First-principles data

harmonic transition-state theory on r2SCAN+rVV10//rev-vdW-DF2 gives the reaction BHBr2* → BHBr* + Br* on Mo(321) (remark: the same calculation in rev-vdW-DF2 missed its lab check on barriers) a 200 °C forward rate constant, log10(k/s⁻¹) of 12.5, a 300 °C forward rate constant, log10(k/s⁻¹) of 12.5, a 400 °C forward rate constant, log10(k/s⁻¹) of 12.5, a log10 of the reverse reaction rate per site in s⁻¹ at unit coverages and 300 °C of 1.6 and a log10 of the reactive sticking coefficient at 300 °C of 0.0.
r2SCAN meta-GGA gives an O atom (bonded to 3 In and 1 Zn; 3.33 Å from the defect) at an O vacancy (charge +2; the missing O was bonded to 1 In, 1 Ga and 1 Zn; nearest metals Zn at 2.3 Å, In at 2.6 Å, Ga at 2.7 Å, Zn at 3.2 Å and In at 3.4 Å) in amorphous InGaZnO4 (remark: not checked against measurements; a learned potential made the glass; without the cell's charged background, about 0.2 eV higher per unit of positive charge; with the core hole its sign may differ) an initial-state O 1s core-level shift (CLS) from the mean O binding energy in the defect-free film of -0.01 eV and an initial-state ΔBE(O 1s) vs. the same atom without the defect of 0.20 eV.